Computed values

When BeTe (F-43m) is measured, the band gap is 2.8 eV. At the HSE06@PBE level, BeTe (beryllium telluride) (F-43m, No. 216) shows a calculated VBM–CBM gap of 2.6 eV.
According to PBEsol+DMFT, LiLaRhSi2 (F222) has a calculated VBM–CBM gap of 0.0 eV.